Computed values

[r²SCAN+U+rVV10] double perovskite Ba2MoNiO6 (Fm-3m): net magnetic moment = 0.00 μB/atom
[r²SCANh] Cd12GeS16Zn3 (I-43m): net magnetic moment = 0.00 μB/atom
[DFT (r2SCAN)] MoO6Sr3 (R-3): density = 4.74 g/cm³, energy above competing phases = 27 meV/atom, cohesive energy = 5.64 eV/atom
[vdW-DF-cx] Sb4SiO4(PO4)2(SO4) (Cm), no spin: volume = 13.7 Å³/atom
[r²SCAN+U] O3-CrKO2: largest atomic moment = 2.49 μB, magnetisation = 0.00 T, lead of parallel spins over the best other order = -2.3 meV per magnetic atom
[r²SCAN+rVV10] AgNaTe (101) (Pnma): ionization energy = 3.79 eV
[DFT (r2SCAN)] Mg2O9Ti4 (P-3): density = 4.12 g/cm³, cohesive energy = 6.39 eV/atom
[RPBE] GaNiY2 (P21/m), compare: elements: volume in RPBE = 22.79 Å³ per atom, formation energy in RPBE = -0.513 eV per atom